First-principles data

wurtzite AlP (P63mc) / HSE06+BSE / n(589 nm) with excitonic effects 3.117 [lab value: AlP (zincblende, F-43m): refractive index 3 (at 500 nm)]
ordered Mg<sub>0.6</sub>Zn<sub>0.4</sub>O (No. 71), at a pressure of 6 GPa / HSE06+BSE / n(589 nm) with excitonic effects 1.940